Computed values

amorphous In-Zn oxide (In:Zn = 2:1), metal with a share of the trapped electrons at an O vacancy holding one H (charge -1; with two electrons trapped on metals) | LAK ΔSCF on r2SCAN geometries (remark: not checked against measurements; a learned potential made the glass; without the cell's charged background, about 0.2 eV higher per unit of positive charge; most sites may ionize in a larger cell; some sites aren't minima in HSE06; some sites include a lasting rearrangement of the glass; most sites are probably less stable than at charge +1) | Zn 2p BE shift vs. the defect-free film's Zn mean (average of 5 Zn sites) -0.15 eV | minimum Zn 2p core-level binding-energy shift over 5 Zn sites (relative to the Zn mean in the defect-free film) -0.51 eV | Zn 2p core-level binding energy shift relative to the Zn average in the defect-free film (maximum over 5 sites where the atom is Zn) 0.26 eV
zinc-blende ZnSe, gold substituting for zinc, μ_tot(q = +1) = 2 μB, μ_tot(q = 0) = 1 μB | r²SCAN (remark: from an extrapolated curve; such values missed their lab check) | Franck–Condon relaxation energy in charge state +1 after a vertical transition from charge state 0 0.12 eV | Huang–Rhys S of the final charge state +1 after a vertical transition at the geometry of charge state 0 11
otherwise clean AlAs(110), reaction Ga(CH3)2* → GaCH3* + CH3* (decomposition of an adsorbed fragment; the group's CH3 moves to a surface Al atom that is three or more bonds from its site, and its Ga atom bonds to a surface As atom that is two bonds from its site) at two bonded surface atoms (Al-CH3 and As-Ga(CH3)2), 1.36 nm² cell | transition-state theory on HSE06-D3(BJ)//r2SCAN+rVV10 (remark: r2SCAN+rVV10 missed its lab check on barriers) | common logarithm of the reaction rate constant over the barrier (s⁻¹) at T = 400 °C 6.8 | common logarithm of the reaction rate constant over the barrier (s⁻¹) at T = 550 °C 7.9 | common logarithm of the reaction rate constant over the barrier (s⁻¹) at T = 700 °C 8.6
hydroxyl-covered monoclinic HfO₂(1̄11) with OH densities of 2.3 nm⁻² (terminal) and 2.3 nm⁻² (bridging), Si atom (bonded to 3 I, and to O of the surface) of intact adsorbed SiI4, at a coverage of 0.76/nm² | r2SCAN ΔSCF on r2SCAN+rVV10 geometries (remark: its lab check passed, but had no case like this; partly dissociated, with a bond stretched by over 18%; at best metastable, as a reacted form is lower) | Si 2p3/2 core-level binding energy (CLBE, from the surface's pre-adsorption vacuum level, aligned to one measured peak) 107.79 eV
Ir(acac)(CO)₂* = Ir(CO)₂* + acac* on Ir(111) (Zn precoverage 15.5 nm⁻²), 1.61 nm² cell, acac: acetylacetonate | harmonic transition-state theory on rev-vdW-DF2 (remark: this method missed its lab check on clean surfaces' barriers; DFT didn't follow the whole path; may be too fast, as any rise to the separated fragments isn't counted) | log10 of the rate constant of the forward reaction in s⁻¹ at 200 °C 5.6 | log10 of the rate constant of the forward reaction in s⁻¹ at 300 °C 6.8 | log10 of the rate constant of the forward reaction in s⁻¹ at 400 °C 7.7 | log10 γ at 300 °C, γ = reaction probability per gas-surface collision -3.8
amorphous In-Ga-Zn-O (In:Ga:Zn = 3:2:1), O atom (bonded to 2 In and 1 Zn; 3.57 Å from the defect) at an O vacancy holding one H (charge -1; as H on metal; the missing O was bonded to 1 In, 2 Ga and 1 Zn; nearest metals Ga at 1.8 Å, Ga at 2.2 Å, In at 2.5 Å, Ga at 3.0 Å and Zn at 3.2 Å) | HSE06 on r2SCAN geometries (remark: such values missed their lab check; a learned potential made the glass; it may ionize in a larger cell; metals trap two of the electrons, and in HSE06 such forms are almost never as stable as charge +1; includes a lasting rearrangement of the glass) | nuclear quadrupole coupling constant C_Q of ¹⁷O 5.02 MHz
free-standing slab model of the anatase (I41/amd) TiO₂ (101) surface containing 6 cation layers, 2×1 cell, bare, 1 Ba on Ti sites and 1 O vacancy per 39 Å² cell, dopants in the outermost cation layer | r2SCAN+rVV10 (remark: not checked against measurements) | mean Ba ECoN 5.0 | avg. bond length (Ba) 2.679 Å | avg. Ba partial charge (Bader) 1.66 e | closest Ba-to-O-vacancy distance 0.26 Å | avg. bond-vector change (far from dopants) 0.01 Å
a-In-Ga-O (cation ratio In:Ga = 1:5), Ga atom (neighbours O at 1.86, 1.90, 1.90, 1.91 and 2.05 Å; nearest metal Ga at 2.67 Å; 2.1 Å from the defect) at an O vacancy (charge +2; the missing O was bonded to 3 Ga; nearest metals Ga at 2.1 Å, Ga at 2.5 Å, Ga at 2.8 Å, Ga at 3.1 Å and Ga at 3.2 Å) | LAK on r2SCAN geometries (remark: such values missed their lab check; a learned potential made the glass) | ⁷¹Ga quadrupolar coupling constant C_Q 25.1 MHz | EFG tensor asymmetry 0.84
rhombohedral perovskite lanthanum aluminium oxide, hydrogen–vacancy defect pair (Hᵢ–Va_La), charge -2, C2 symmetry, atom: the defect's H, with 1 O as neighbours | r²SCAN | largest principal self-force constant with all other atoms frozen 47.2 eV/Å² | second-largest eigenvalue of the single-atom Hessian (all other atoms frozen) 3.20 eV/Å² | on-site force constant along the softest direction (all other atoms fixed) 1.61 eV/Å² | ΔZPE (H − D, harmonic approximation) 91 meV
anatase polymorph of TiO₂ with substitution of 1 Ti by Gd and 1 O by F in every 16 formula units, lowest-energy configuration found, zero stress, SG Pm, ideal anatase axes a ≤ b, single-domain, 0 K, strain held fixed | r2SCAN+rVV10 with PBEsol's Born charges and ε∞ (remark: this method missed its lab check; functionals give different space groups; seems to include a switch that may be irreversible; the cell is polar, so this may be a frozen ferroelectric's response) | large-signal εr (E ∥ b, ±1 MV/cm) 92.8 | P_ind along b (E = 1 MV/cm, stiffer sense) 5.29 μC/cm2 | b-axis energy storage density (ESD) at 1 MV/cm in the stiffer sense 2.60 J/cm³ | b-axis polarisation at 1 MV/cm relative to zero field (softer sense) 10.97 μC/cm2 | dielectric energy density at 1 MV/cm applied in the more easily polarised sense of the b axis 3.17 J/cm³
the reaction SiHF* → SiH* + F* on Si/Ti-terminated Ti5Si3(0001) | r2SCAN+rVV10//rev-vdW-DF2 (remark: not checked against measurements; run without spin, with rev-vdW-DF2's change with spin added; the program warned about an electronic state) | energy change of the surface reaction, each species adsorbed on its own -1.00 eV
β-phase Si₃N₄ (0001) surface with areal densities of 6.0 NH₂/nm² and 6.0 NH/nm², band of the antisymmetric N-H stretch of weakly hydrogen-bonded NH2 bonded to Hf and Si (2 modes per cell) at the reacting site after the step N-HfCl3* + N2H4 → N-HfCl2(NHNH2)* + HCl (earlier: HfCl4 binds at N-H and loses Cl as HCl), slab model with a cell area of 1.5 nm² | r2SCAN+rVV10 (remark: such values missed their lab check in r2SCAN+rVV10; the product may have lower forms; rough for a hydrogen-bonded group) | Morse-corrected vibrational frequency 3386 1/cm
a-SiOₓ (x = 1.5, Si₄₄O₆₆ model), reaction Si-Si + HCl → Si-Cl + H-Si of one molecule with one Si-Si bond, at one 2.42 Å bond picked for a low product, with the attacked Si bonded to 2 O and 2 Si, and the leaving Si to 2 O and 2 Si at angles of 102°, 111° and 117° to the bond, with the molecule beside it, before it reacts | r2SCAN+rVV10 (remark: the glass is a bond-switching model) | q_Bader(attacked Si) 1.62 e | Bader charge of the leaving silicon 1.70 e | AIM charge on the chlorine atom from the reactant molecule -0.43 e | QTAIM charge of the transferred H atom 0.40 e
niobium trialuminide (I4/mmm), D022 lattice held at a constant hydrostatic pressure of 4 GPa and strained in tension along [100], other stresses relaxed, stress and strain counted from the state at pressure | r²SCAN (remark: past the first instability in r2SCAN) | transverse strain along [010] at 15% tensile strain -5.8 % | transverse strain along [010] at 16.2% tensile strain -6.9 % | transverse strain along [010] at 17.5% tensile strain -10.8 %
NH₂-terminated α-cristobalite SiO₂(101) at 4.9 NH₂ nm⁻², etch step (*O)3SiF + HCl(g) → (*O)2SiClF + *OH (HCl breaking the Si-O back bond), lateral cell size: 1.63 nm² | transition-state theory on rev-vdW-DF2//r2SCAN+rVV10 (remark: r2SCAN+rVV10 missed its lab check on barriers; a proton is already shared or passed in the adsorbed state; the surface is metastable, as it has a lower form) | log₁₀ of the surface reaction rate constant k (s⁻¹) from the adsorbed state at 25 °C -15.3 | log₁₀ of the surface reaction rate constant k (s⁻¹) from the adsorbed state at 250 °C -3.3 | log₁₀ of the surface reaction rate constant k (s⁻¹) from the adsorbed state at 600 °C 3.2
outward F diffusion at NiSi(010) (Ni/Si termination), axes b < a < c, 1.7 F atoms/nm², from its most stable site up to 2.15 Å deep to that on the surface | rev-vdW-DF2 (remark: not checked against measurements; metastable, as a structure with a displaced host atom lies lower; the saddle leads to a state with a displaced host atom; not the effective barrier, as the route passes a lower minimum that would trap the atom) | energy of the saddle point relative to the starting site, without zero-point energy 0.02 eV